At the r2SCAN level, a Si dangling bond (backed by three O) with As in place of the Si near the interface of SiO2 on Si0.75Ge0.25(110) strained to Si (z = 4.3 Å into amorphous SiO2, with z = 0 at interface 2) (remark: one site in one model; shallow levels aren't counted) shows a q (E_VBM ≤ EF ≤ E_CBM, Si0.75Ge0.25) of 0.00 e.